Relaxed structures from a DFT study of Sb on As's site at the perfect screw dislocation in GaAs (F-43m)

They can include metastable forms and reference structures, such as a clean host or a free molecule. Learned potentials proposed many of the starting structures, and made any amorphous part.

The defect in the dipole's cell (As287Ga288Sb), relaxed in r2SCAN:
576
Lattice="21.2493 -19.6576 2.0034 20.655 19.6576 -2.0062 0 0 16.0337" pbc="T T T"
Ga 30.104 10.237 -0.972
As 27.774 9.468 -0.755
Ga 13.84 6.885 -0.674
As 13.844 9.337 -0.743
As 25.463 6.183 -0.562
Ga 16.161 10.163 -0.59
Ga 23.124 10.261 -0.567
Ga 25.43 13.559 -0.593
As 18.511 6.121 -0.503
Ga 20.821 6.964 -0.486
As 20.811 9.42 -0.528
As 16.163 12.614 -0.549
As 23.114 12.718 -0.507
Ga 18.466 13.473 -0.471
Ga 18.54 3.669 -0.359
As 18.44 15.928 -0.326
Ga 20.741 16.783 -0.295
Ga 40.763 0.404 0.041
As 20.684 19.232 -0.018
Ga 5.794 0.485 0.111
Ga 29.965 0.555 0.3
As 25.695 -3.656 0.387
Ga 14.122 -2.955 0.381
As 5.69 2.924 0.385
Ga 35.986 3.614 0.438
Ga 28.008 -2.809 0.469
As 33.657 2.778 0.625
Ga 8.006 3.697 0.62
As 11.853 -3.882 0.692
As 8.01 6.163 0.734
As 30.403 -6.947 0.837
Ga 11.81 -6.297 0.772
Ga 31.283 6.959 0.906
As 10.336 9.401 0.984
As 31.289 9.416 0.982
As 9.459 -6.966 1.119
Ga 10.33 6.94 1.064
Ga 32.712 -6.15 1.198
As 28.937 6.257 1.218
Ga 12.667 10.172 1.211
As 32.694 -3.664 1.292
As 12.727 2.783 1.331
Ga 28.945 3.835 1.296
Ga 26.615 10.281 1.292
As 15.018 6.088 1.376
Ga 24.301 6.999 1.45
As 17.328 9.369 1.431
As 24.296 9.455 1.421
As 26.616 12.742 1.363
Ga 14.982 13.447 1.429
Ga 7.042 -2.766 1.527
Ga 15.031 3.631 1.522
As 21.99 6.155 1.526
Ga 17.334 6.915 1.479
Ga 19.638 10.215 1.477
As 19.628 12.671 1.528
Ga 21.937 13.514 1.524
As 4.741 -3.639 1.584
Ga 35.026 -2.928 1.578
As 26.657 2.908 1.58
As 10.713 -0.568 1.658
As 19.71 2.848 1.681
Ga 22.011 3.7 1.667
As 21.901 15.966 1.681
As 34.878 -0.48 1.932
Ga 12.946 0.368 1.918
Ga 26.594 0.44 1.901
As 17.501 -0.454 2.024
As 24.33 -0.397 1.985
Ga 2.3 0.441 2.009
Ga 19.794 0.402 1.97
Ga 37.211 0.379 2.006
As 6.961 -0.331 2.095
As 20.015 -16.802 2.294
Ga 22.316 -15.948 2.309
As 22.193 -3.692 2.288
Ga 17.569 -2.905 2.275
Ga 24.494 -2.836 2.325
As 22.288 -13.495 2.446
As 19.92 -6.987 2.443
Ga 22.23 -6.144 2.446
As 15.268 -3.752 2.403
As 37.17 2.818 2.393
Ga 4.538 3.733 2.408
Ga 17.626 -12.739 2.493
Ga 24.598 -12.659 2.519
As 17.618 -10.282 2.544
As 24.594 -10.201 2.548
Ga 19.933 -9.442 2.493
Ga 15.279 -6.205 2.539
As 15.309 -13.579 2.592
As 26.91 -6.903 2.606
As 29.265 -3.625 2.609
Ga 10.612 -2.913 2.612
Ga 26.907 -9.359 2.68
As 9.177 3.014 2.722
Ga 12.964 -9.475 2.759
As 12.968 -7.026 2.773
Ga 29.241 -6.095 2.784
Ga 32.466 3.656 2.756
As 32.472 6.116 2.843
Ga 30.02 0.609 2.906
Ga 30.109 10.252 3.039
Ga 9.079 0.609 3.067
As 11.524 6.108 3.137
As 33.92 -7.033 3.198
Ga 8.288 -6.098 3.187
Ga 11.526 3.641 3.231
As 30.122 3.014 3.254
Ga 13.842 6.916 3.337
Ga 27.778 7.013 3.277
As 13.832 9.378 3.268
As 27.781 9.468 3.27
As 8.315 -3.628 3.361
Ga 31.563 -2.91 3.359
As 25.464 6.189 3.449
Ga 16.153 10.187 3.412
Ga 23.122 10.253 3.441
As 16.145 12.644 3.447
Ga 25.428 13.549 3.407
As 18.506 6.106 3.505
Ga 20.815 6.956 3.52
As 20.809 9.411 3.479
As 23.115 12.708 3.499
Ga 18.456 13.484 3.537
As 36.221 -3.755 3.563
Ga 3.546 -2.833 3.648
As 16.218 2.808 3.585
Ga 25.484 3.735 3.567
Ga 38.522 -2.905 3.695
As 23.182 2.889 3.69
Ga 18.529 3.652 3.65
As 18.426 15.939 3.686
Ga 20.727 16.791 3.717
As 38.456 -0.452 3.945
As 27.904 -0.333 3.878
As 3.396 -0.394 3.995
As 20.955 -0.424 3.999
Ga 16.262 0.37 3.967
Ga 23.231 0.44 3.971
Ga 40.75 0.404 4.001
As 20.638 19.24 3.994
As 13.935 -0.484 4.069
Ga 5.661 0.441 4.077
Ga 33.898 0.37 4.071
As 23.486 -16.768 4.289
Ga 18.829 -15.997 4.329
As 18.735 -3.727 4.294
Ga 21.035 -2.873 4.264
As 31.661 -0.565 4.313
Ga 18.76 -6.18 4.441
As 25.688 -3.638 4.391
Ga 14.077 -2.927 4.389
Ga 27.99 -2.768 4.445
As 5.712 2.909 4.396
As 18.801 -13.54 4.475
As 25.764 -13.471 4.529
Ga 21.114 -12.696 4.458
As 21.104 -10.24 4.499
Ga 23.419 -9.399 4.535
As 16.451 -7.02 4.529
As 23.41 -6.941 4.475
Ga 35.98 3.636 4.461
Ga 14.144 -12.758 4.644
Ga 16.456 -9.474 4.565
Ga 25.725 -6.098 4.564
As 33.675 2.789 4.648
Ga 28.077 -12.653 4.7
As 14.144 -10.307 4.713
As 28.077 -10.2 4.707
As 11.744 -3.662 4.678
Ga 8 3.834 4.681
Ga 11.758 -6.146 4.773
As 7.989 6.256 4.758
Ga 30.403 -9.422 4.936
As 30.411 -6.967 4.852
Ga 31.278 6.948 4.91
As 10.339 9.412 4.994
As 31.285 9.407 4.986
As 9.45 -6.943 5.136
Ga 10.335 6.955 5.071
Ga 32.763 -6.298 5.198
As 28.958 6.166 5.239
As 32.804 -3.881 5.277
Ga 12.666 10.182 5.253
Ga 26.602 10.291 5.299
As 12.721 2.733 5.369
Ga 28.952 3.699 5.355
As 15.013 6.071 5.379
As 17.326 9.368 5.426
As 24.291 9.45 5.431
As 26.6 12.743 5.375
Ga 7.063 -2.809 5.499
Ga 15.029 3.606 5.537
As 21.984 6.157 5.534
Ga 17.329 6.911 5.483
Ga 24.295 6.994 5.46
Ga 19.638 10.215 5.481
As 19.631 12.673 5.528
Ga 14.981 13.443 5.451
Ga 21.943 13.518 5.526
As 4.749 -3.656 5.583
Ga 35.075 -2.958 5.586
As 26.637 2.925 5.589
Ga 9.047 0.556 5.671
As 19.709 2.848 5.687
Ga 22.01 3.703 5.67
As 21.915 15.974 5.678
As 35.142 -0.508 5.934
Ga 19.775 0.399 5.947
Ga 26.737 0.484 5.861
As 17.495 -0.462 5.971
As 6.841 -0.389 6.024
As 24.433 -0.38 5.987
Ga 2.279 0.439 6.049
Ga 37.383 0.377 6.019
Ga 12.852 0.328 6.133
As 20.009 -16.807 6.297
Ga 22.311 -15.959 6.311
As 22.207 -3.682 6.303
Ga 17.559 -2.909 6.269
Ga 24.51 -2.823 6.341
As 15.26 -3.761 6.384
As 37.194 2.812 6.391
Ga 4.532 3.73 6.389
As 22.287 -13.504 6.451
Ga 17.629 -12.733 6.505
Ga 24.598 -12.662 6.527
Ga 19.936 -9.437 6.504
As 19.926 -6.981 6.456
Ga 15.275 -6.214 6.534
Ga 22.238 -6.138 6.457
As 15.314 -13.565 6.614
As 17.622 -10.276 6.557
As 24.588 -10.208 6.555
As 26.899 -6.928 6.608
As 29.221 -3.653 6.587
Ga 12.959 -9.48 6.734
Ga 26.907 -9.386 6.682
As 12.958 -7.026 6.72
As 9.173 2.869 6.654
Ga 29.219 -6.11 6.781
Ga 10.61 -3.014 6.825
Ga 32.431 3.647 6.786
As 31.641 -0.589 6.904
As 32.456 6.112 6.852
Ga 30.102 10.241 7.044
As 10.699 -0.59 7.083
As 11.508 6.1 7.139
Ga 8.267 -6.104 7.208
Ga 31.56 -3.016 7.162
Ga 11.481 3.638 7.206
As 33.913 -7.023 7.268
As 30.121 2.875 7.338
Ga 13.84 6.885 7.341
Ga 27.768 7.022 7.25
As 13.844 9.338 7.271
As 27.773 9.469 7.262
As 8.272 -3.648 7.401
Ga 16.159 10.166 7.417
Ga 23.124 10.262 7.45
As 16.16 12.619 7.447
Ga 25.43 13.559 7.424
As 18.511 6.122 7.513
As 25.462 6.183 7.454
Ga 20.82 6.964 7.53
As 20.81 9.42 7.488
As 23.114 12.719 7.51
Ga 18.465 13.474 7.543
As 36.214 -3.761 7.603
Ga 3.564 -2.825 7.647
As 16.241 2.815 7.602
Ga 25.477 3.728 7.601
Ga 38.513 -2.908 7.72
As 23.172 2.888 7.695
Ga 18.54 3.67 7.657
As 18.443 15.929 7.69
Ga 20.744 16.782 7.718
Ga 33.799 0.329 7.84
Ga 23.222 0.438 7.94
As 38.452 -0.461 8.021
As 3.497 -0.381 7.997
As 20.928 -0.421 7.99
As 27.779 -0.389 7.963
Ga 16.427 0.38 7.971
Ga 40.734 0.402 8.041
As 20.684 19.233 7.973
As 14.187 -0.505 8.057
Ga 5.798 0.484 8.125
As 23.475 -16.767 8.3
Ga 18.837 -15.989 8.338
As 18.72 -3.721 8.298
Ga 21.021 -2.869 8.266
Ga 29.986 0.559 8.315
Ga 18.75 -6.176 8.448
As 25.696 -3.657 8.403
Ga 14.122 -2.954 8.398
As 5.691 2.923 8.401
Ga 35.975 3.609 8.449
As 18.808 -13.537 8.482
As 25.764 -13.472 8.54
Ga 21.118 -12.696 8.464
As 21.107 -10.242 8.506
Ga 23.419 -9.403 8.544
As 16.438 -7.014 8.538
As 23.409 -6.948 8.485
Ga 28.01 -2.811 8.487
Ga 16.445 -9.471 8.575
Ga 25.723 -6.111 8.572
As 33.667 2.736 8.623
Ga 8.006 3.695 8.637
Ga 14.128 -12.745 8.656
Ga 28.071 -12.632 8.744
As 14.123 -10.282 8.722
As 28.075 -10.183 8.732
As 11.853 -3.881 8.71
Ga 11.81 -6.296 8.789
As 8.01 6.161 8.751
Ga 30.408 -9.413 8.948
As 30.401 -6.949 8.855
Ga 31.279 6.968 8.917
As 10.334 9.397 9.001
As 31.287 9.423 8.997
As 9.458 -6.963 9.136
Ga 10.33 6.937 9.08
Ga 32.709 -6.151 9.217
As 28.937 6.258 9.233
Ga 12.666 10.168 9.226
As 32.692 -3.666 9.309
As 12.727 2.783 9.348
Ga 28.944 3.835 9.311
Ga 26.614 10.282 9.309
As 15.018 6.089 9.392
As 17.326 9.374 9.442
As 24.295 9.455 9.438
As 26.615 12.743 9.38
Ga 14.988 13.426 9.433
Ga 7.042 -2.766 9.543
Ga 15.031 3.632 9.539
As 21.989 6.156 9.542
Ga 17.333 6.919 9.493
Ga 24.3 7 9.466
Ga 19.637 10.216 9.493
As 19.626 12.671 9.543
Ga 21.935 13.515 9.539
As 4.741 -3.639 9.601
Ga 35.024 -2.93 9.596
As 26.657 2.908 9.594
As 10.713 -0.568 9.676
As 19.709 2.849 9.698
Ga 22.011 3.7 9.683
As 21.901 15.968 9.697
As 34.881 -0.479 9.892
Ga 12.946 0.369 9.935
Ga 26.594 0.439 9.91
As 17.501 -0.454 10.041
As 24.33 -0.398 9.996
Ga 2.301 0.441 10.013
Ga 19.793 0.403 9.986
Ga 37.214 0.379 10.024
As 6.961 -0.331 10.111
As 20.008 -16.806 10.31
Ga 22.311 -15.952 10.325
As 22.193 -3.693 10.304
Ga 17.569 -2.904 10.291
Ga 24.493 -2.837 10.341
As 15.269 -3.752 10.42
As 37.167 2.817 10.405
Ga 4.537 3.731 10.423
As 22.283 -13.499 10.462
Ga 17.623 -12.744 10.51
Ga 24.595 -12.662 10.535
Ga 19.931 -9.445 10.509
As 19.92 -6.989 10.459
Ga 22.229 -6.146 10.462
As 15.306 -13.584 10.609
As 17.617 -10.286 10.56
As 24.591 -10.204 10.564
As 26.906 -6.907 10.622
Ga 15.279 -6.204 10.556
As 29.261 -3.63 10.627
Ga 10.612 -2.913 10.629
Ga 26.904 -9.362 10.697
As 9.177 3.013 10.739
Ga 12.964 -9.474 10.776
As 12.968 -7.025 10.79
Ga 29.237 -6.101 10.8
Ga 32.462 3.665 10.752
As 32.468 6.124 10.848
Ga 30.005 0.606 10.923
Ga 9.078 0.608 11.084
Ga 30.108 10.253 11.056
As 33.918 -7.039 11.215
Ga 8.287 -6.097 11.205
Ga 11.525 3.64 11.248
As 11.523 6.106 11.154
As 30.121 3.011 11.268
Ga 27.777 7.013 11.293
As 13.832 9.376 11.285
As 27.781 9.468 11.287
As 8.314 -3.627 11.378
Ga 31.558 -2.914 11.374
Ga 13.842 6.915 11.354
Ga 16.154 10.184 11.429
Ga 25.426 13.55 11.424
As 18.504 6.11 11.521
As 25.464 6.19 11.465
Ga 20.815 6.957 11.537
As 20.807 9.412 11.495
Ga 23.12 10.254 11.458
As 16.145 12.638 11.464
As 23.113 12.709 11.516
As 36.234 -3.784 11.562
As 16.217 2.809 11.602
Ga 25.483 3.735 11.582
Ga 18.455 13.48 11.554
Ga 38.528 -2.905 11.715
Ga 3.546 -2.832 11.664
As 23.181 2.889 11.706
Ga 18.528 3.655 11.667
As 18.429 15.937 11.704
Ga 20.73 16.793 11.734
As 38.497 -0.447 11.944
As 27.89 -0.334 11.891
As 3.392 -0.393 12.006
As 20.956 -0.424 12.014
Ga 16.263 0.371 11.984
Ga 23.231 0.44 11.984
Ga 33.832 0.411 11.98
Ga 40.783 0.406 12.001
As 20.644 19.242 12.011
As 13.936 -0.483 12.086
Ga 5.658 0.441 12.092
As 23.485 -16.77 12.303
Ga 18.827 -15.998 12.347
As 18.736 -3.727 12.31
Ga 21.035 -2.873 12.28
As 31.634 -0.567 12.328
As 25.686 -3.64 12.407
Ga 14.077 -2.927 12.405
As 5.711 2.908 12.411
As 18.799 -13.542 12.492
As 25.761 -13.475 12.545
Ga 21.112 -12.697 12.475
As 21.103 -10.241 12.515
As 16.451 -7.02 12.545
As 23.408 -6.942 12.492
Ga 18.76 -6.18 12.457
Ga 27.987 -2.768 12.461
Ga 35.981 3.631 12.473
Ga 16.456 -9.474 12.581
Ga 23.418 -9.4 12.552
Ga 25.723 -6.099 12.581
As 33.663 2.809 12.646
Ga 14.143 -12.759 12.66
Ga 28.074 -12.658 12.716
As 14.144 -10.308 12.729
As 28.07 -10.208 12.723
As 11.744 -3.662 12.695
Ga 7.999 3.832 12.698
Ga 11.758 -6.146 12.79
As 7.988 6.254 12.775
As 30.398 -6.985 12.868
Ga 31.277 6.947 12.923
Ga 30.395 -9.435 12.953
As 10.338 9.408 13.011
As 31.285 9.406 13.002
Ga 10.334 6.952 13.088
As 9.449 -6.942 13.153
Ga 32.747 -6.324 13.214
As 32.776 -3.916 13.293
As 28.958 6.165 13.255
Ga 12.665 10.177 13.272
Ga 26.602 10.291 13.315
As 12.721 2.733 13.386
Ga 28.95 3.699 13.368
As 15.013 6.071 13.397
As 17.325 9.37 13.447
As 24.291 9.45 13.447
As 26.599 12.743 13.392
Ga 7.061 -2.809 13.517
Ga 17.328 6.912 13.501
Ga 24.295 6.993 13.477
Ga 19.638 10.215 13.499
As 19.63 12.672 13.546
Ga 14.991 13.416 13.483
Ga 21.942 13.519 13.544
As 4.747 -3.654 13.6
Ga 35.067 -3.088 13.59
As 26.635 2.926 13.605
Ga 15.028 3.607 13.554
As 21.984 6.157 13.55
Ga 9.043 0.555 13.689
As 19.709 2.849 13.703
Ga 22.01 3.703 13.687
As 21.914 15.976 13.697
Ga 26.729 0.486 13.876
As 17.496 -0.462 13.988
Sb 35.161 -0.507 13.963
As 6.835 -0.389 14.042
As 24.428 -0.38 14.003
Ga 19.777 0.4 13.963
Ga 37.528 0.432 14.039
Ga 12.851 0.328 14.15
Ga 2.284 0.44 14.066
As 20.015 -16.804 14.312
Ga 22.315 -15.956 14.326
As 22.206 -3.682 14.32
Ga 17.559 -2.909 14.286
As 15.261 -3.761 14.401
Ga 24.509 -2.823 14.358
As 37.223 2.846 14.407
Ga 4.533 3.731 14.406
As 22.289 -13.501 14.468
Ga 17.629 -12.731 14.521
Ga 24.599 -12.661 14.543
Ga 19.936 -9.436 14.521
As 19.926 -6.981 14.472
Ga 22.237 -6.138 14.474
As 15.314 -13.567 14.629
As 17.622 -10.275 14.573
As 24.588 -10.207 14.572
As 26.897 -6.929 14.625
Ga 15.276 -6.214 14.551
As 29.219 -3.653 14.603
Ga 12.959 -9.481 14.75
Ga 26.906 -9.386 14.699
As 12.958 -7.026 14.737
As 9.172 2.868 14.671
Ga 29.216 -6.112 14.797
Ga 10.61 -3.015 14.842
Ga 32.42 3.648 14.798
As 31.622 -0.587 14.94
As 32.454 6.112 14.867
As 10.697 -0.59 15.1
Ga 8.267 -6.105 15.226
Ga 31.557 -3.015 15.181
Ga 11.48 3.638 15.223
As 11.508 6.099 15.157
As 33.913 -7.03 15.286
Ga 27.77 7.021 15.267
As 8.272 -3.649 15.419
As 30.114 2.871 15.354
As 36.222 -3.797 15.632
As 16.241 2.815 15.619
Ga 25.478 3.728 15.619
Ga 38.513 -2.911 15.733
Ga 3.563 -2.824 15.666
As 23.173 2.888 15.712
As 3.492 -0.38 16.02
As 20.929 -0.421 16.008
As 27.762 -0.389 15.982
Ga 16.427 0.379 15.988
Ga 23.223 0.438 15.959
Ga 33.731 0.384 15.97
As 14.187 -0.505 16.074
As 38.491 -0.46 16.059
As 23.477 -16.766 16.317
As 18.72 -3.721 16.315
Ga 21.021 -2.869 16.283
Ga 18.859 -15.961 16.356
As 18.82 -13.516 16.499
Ga 21.128 -12.685 16.481
As 21.111 -10.233 16.523
As 23.41 -6.945 16.502
Ga 18.75 -6.176 16.465
As 25.765 -13.471 16.557
Ga 16.445 -9.471 16.591
Ga 23.423 -9.398 16.562
As 16.438 -7.014 16.555
Ga 25.724 -6.109 16.59
Ga 14.128 -12.746 16.671
As 14.123 -10.283 16.738
As 28.076 -10.181 16.749
Ga 28.072 -12.631 16.761
Ga 30.409 -9.411 16.965
